Calculated properties

PtF4 [No. 109] (uniaxial [110] strain of -0.75%) was studied in LDA, where its calculated smallest direct gap equals 1.262 eV.
Within HSE06+D3, LaFCl2 [No. 160] (uniaxial [1-100] strain of +1%) is found to have a hole effective mass (harmonic mean over directions) of 1.232 m_0, an E(ε) − E(0) of 0.570 meV per atom and a σ_uniaxial (tensile > 0) of 0.758 GPa.
TiTa2Nb4 [No. 12] was studied in r2SCAN, where its cell volume per atom equals 17.9 Å³ per atom.
Within r2SCAN, LaCoIn5 [No. 123] (applied [100]–[001] shear of +1.5%) is found to have a mean nearest-neighbour (NN) spacing of 2.872 Å, a shortest Co–neighbor distance in the first coordination shell of 2.700 Å and a d_max from Co to its first coordination shell of 2.745 Å.
Within r2SCAN, NbPt3 [No. 221] is found to have a heat of formation of -0.56 eV/atom.
Mn2Ir4TlAl [No. 123] was studied in PBEsol (remark: not the ground state), where its net spin moment equals 0.79 Bohr magnetons per atom.
CoPtGa8 [No. 65] was studied in PET-OMat-S (machine-learned potential), where its lowest optical phonon frequency at Γ (imaginary shown as negative) equals 52.36 cm⁻¹.
Within PET-OMAD-S (machine-learned potential), Sn3Ge3STe5 [No. 8] is found to have a cell volume per atom of 27.5 Å³ per atom.
Y2CoPt [No. 123] was studied in HSE06, where its lowest optical phonon frequency at Γ (imaginary shown as negative) equals 93.34 cm⁻¹.
In3AuO6 [No. 2] (at 2 GPa) was studied in BLYP+D3(BJ), where its m_e* equals 0.21 m_0.
Within r2SCAN, NiAgAu2In2 [P3m1] is found to have a cell volume per atom of 17.8 Å³ per atom.
ZrCr2MnO8 [No. 8] was studied in r2SCAN (remark: doubtful: the gap is so narrow that the bands may be inverted), where its m_e* equals 2.40 m_0.
B2 ScAu was studied in LDA, where its calculated VBM–CBM gap equals 0.00 eV. In experiments on ScAu (Pm-3m), the band gap is 0 eV (CsCl type, a metal, no gap).
YCrPd6 [No. 123] was studied in LDA (remark: not the ground state), where its K_0 equals 181 GPa.
Nb2V2B3 [No. 12] was studied in HSE06, where its calculated VBM–CBM gap equals 0.00 eV.
CBr3F [No. 62] (at 6 GPa) was studied in LDA (remark: without LO-TO splitting), where its highest-frequency Γ mode without LO–TO splitting equals 1025 cm⁻¹.
Within PBEsol, RhNi4 [I4/mmm] (remark: doubtful: the k-mesh, or the interpolation on it, may be too coarse) is found to have a magnetocrystalline anisotropy K per atom (K > 0 for an easy axis) of 0.012 meV per atom and an E_MCA/V (easy axis positive) of 0.175 MJ/m³.
Ba6NiZn [No. 163] was studied in PBEsol (remark: without LO-TO splitting), where its highest-frequency Γ mode without LO–TO splitting equals 115 cm⁻¹.
Within PET-OMat-S (machine-learned potential), KTcBr6 [No. 148] is found to have a heat of formation of -0.82 eV/atom.
Within optB88-vdW, CoCuIn [No. 107] (at 4 GPa) is found to have a cell volume per atom of 13.9 Å³ per atom.
Al2STe2 [No. 44] was studied in r2SCAN, where its K_0 equals 26 GPa.
NiGaO3 [P63/mmc] (on the lattice of MnGaO3) was studied in PBEsol, where its mean density of states in a window of roughly ±0.2 eV centred on E_F equals 0.264 states/eV per atom, its spin polarization near E_F equals 97.01 % and its maximum atom-resolved spin moment equals 0.755 Bohr magnetons.
Within HSE06, MnN [I4/mmm] (-1% biaxial strain in the (100) plane) is found to have a calculated VBM–CBM gap of 0.00 eV.
HfZr4N4 [No. 87] was studied in PET-OMat-S (machine-learned potential), where its heat of formation equals -1.65 eV/atom.